DFT results

fcc-Cu(111)/MnP-structured NiSi(010) heterointerface, stacking from bottom to top, 16:3 coincidence cell, strain ≤ 2.4%, close-packed rows rotated by 9° from one crystal to the next by r²SCAN (remark: an idealized interface) → σ$_{Bader}$(Cu, bottom) -0.5 e/nm², net Bader charge per unit area of the upper NiSi 0.5 e/nm²
Cu substituting for Ni at the Σ5 (310)[001] symmetric tilt grain boundary in CsCl-type NiAl, 3.86 solute atoms per nm² by PBEsol + Landauer transport (remark: the same calculation in r2SCAN missed its lab check on pure metals' clean boundaries; may not be converged) → solute-induced increase in specific grain boundary resistance 0.020 fΩ m², RA 0.576 fΩ m², mean electron reflectivity 36.7 %, areal Landauer conductance 0.6374 ×10¹⁵ S/m²